DFT results

formula & system & functional & remark & result \\
\hline
gaseous Ga(NEt2) & - & PBE0-D3(BJ) & - & Ga-N bond distance, center to ligand 1.894 angstrom; intrinsic atomic orbital (IAO) charge of the central Ga atom 0.28 e; Q_Bader of the central Ga 0.57 e \\
gaseous Ga(NCO) & name: (isocyanato)gallium & ωB97X-D3(BJ) & - & internuclear separation R(Ga–N) 1.893 angstrom \\
the first transition state in the aqueous oxidation of the Ga-N bond of Ga(OH)2(H2O)-NH2 (a cluster model of GaN) by H2O2 & 3 further explicit waters, etchant at 1 mol/L, multistep oxidation; at this point: Ga-O forms and 2 H transfers & B3LYP-D4/C-PCM & - & Ga(central)–N(leaving) bond length 2.093 angstrom; absolute value of the imaginary frequency 793 cm⁻¹; interatomic distance r(Ga-O) for the developing bond 2.151 angstrom; angle between the forming bond and the leaving-group bond 177 deg \\
gaseous Ga(NCO)3⁻ & doublet, anion of: tris(isocyanato)gallium & ωB97X-D3(BJ) & - & r(Ga-N) (center to ligand) 1.919 angstrom; N–Ga–N angle 105 deg \\
the second transition state in the aqueous cleavage of the Ga-N bond of Ga(OH)2(H2O)-NHGa(OH)2(H2O) (a cluster model of GaN) by F⁻ & 3 further explicit waters, etchant at 1 mol/L, a path on which the metal first binds the new group; at this point: Ga-N breaks & B3LYP-D4/C-PCM & - & Ga(central)–N(leaving) bond length 3.015 angstrom; absolute value of the imaginary frequency 101 cm⁻¹ \\
the first transition state in the aqueous cleavage of the Ga-N bond of [Ga(OH)3-NH2]⁻ (a cluster model of GaN in an alkali) by HCl & 3 further explicit waters, etchant at 1 mol/L, its parts already together, a path on which the metal first binds the new group; at this point: Ga-Cl forms & B3LYP-D4/C-PCM & - & Ga(central)–N(leaving) bond length 2.009 angstrom; absolute value of the imaginary frequency 44 cm⁻¹; interatomic distance r(Ga-Cl) for the developing bond 3.322 angstrom; angle between the forming bond and the leaving-group bond 165 deg \\
gaseous Ga(NEt2)2⁺ & singlet, cation of: bis(diethylamido)gallium & ωB97X-D3(BJ) & - & r(Ga-N) (center to ligand) 1.754 angstrom; N–Ga–N angle 176 deg \\
gaseous [Ga(NEtMe)]2 & - & PBE0-D3(BJ) & - & Ga-N bond distance, center to ligand 2.141 angstrom; intrinsic atomic orbital (IAO) charge of the central Ga atom 0.26 e; Q_Bader of the central Ga 0.61 e; M···M distance (M = central atom) 3.259 angstrom \\
intermediate minimum along the reaction coordinate for Ga–N scission by HBr in the water-solvated GaN model cluster GaCl2(H2O)-NH2 & 3 further explicit waters, etchant at 1 mol/L, its parts already together, a path on which the metal first binds the new group; at this point: with the bond whole and a new group other than water on the metal & B3LYP-D4/C-PCM & - & Ga(central)–N(leaving) bond length 1.983 angstrom; Ga–Br distance to the incoming group 2.353 angstrom; ∠(new ligand–central atom–leaving group) 108 deg \\
second TS in the aqueous Ga-N bond-breaking reaction between HBr and the Ga(OH)2(H2O)-NH2 cluster model of GaN & 3 further explicit waters, etchant at 1 mol/L, its parts already together, a path on which the metal first binds the new group; at this point: Ga-N breaks & B3LYP-D4/C-PCM & - & Ga(central)–N(leaving) bond length 3.027 angstrom; absolute value of the imaginary frequency 144 cm⁻¹ \\
gaseous Ga(NMe2)2⁻ & singlet, anion of: bis(dimethylamido)gallium & ωB97X-D3(BJ) & - & r(Ga-N) (center to ligand) 1.967 angstrom; N–Ga–N angle 97 deg \\
gaseous Ga(NHMe)3⁻ & doublet, anion of: tris(methylamido)gallium & ωB97X-D3(BJ) & the ion is at best metastable & r(Ga-N) (center to ligand) 1.922 angstrom; N–Ga–N angle 109 deg \\
first transition state in the aqueous oxidation of the Ga-N bond of GaCl2(H2O)-NH2 (a cluster model of GaN) by H2O2 & 3 further explicit waters, etchant at 1 mol/L, multistep oxidation; at this point: Ga-O forms and 3 H transfers & B3LYP-D4/C-PCM & - & Ga(central)–N(leaving) bond length 2.038 angstrom; absolute value of the imaginary frequency 647 cm⁻¹; interatomic distance r(Ga-O) for the developing bond 2.041 angstrom; angle between the forming bond and the leaving-group bond 82 deg \\
gaseous Ga(NCO)2⁺ & singlet, cation of: bis(isocyanato)gallium & ωB97X-D3(BJ) & - & r(Ga-N) (center to ligand) 1.719 angstrom; N–Ga–N angle 169 deg \\